Computed values

[MS-PBEl] (010) orthorhombic HgCdMgS₃ surface (space group #44), 10.3 Å thick layer: VBM depth below vacuum = 5.78 eV
[HLE17] (110) tetragonal CuNaC₂ surface (space group #123), 15.8 Å thick layer: VBM depth below vacuum = 6.33 eV
[DFT-r2SCAN] (100) monoclinic Tl₅LaS₄ surface (space group #12), 16.6 Å thick layer: VBM depth below vacuum = 4.94 eV
[DFT-r2SCAN] (001) monoclinic ZrCu₂S₃ surface (space group #12), 12.8 Å thick layer: VBM depth below vacuum = 4.77 eV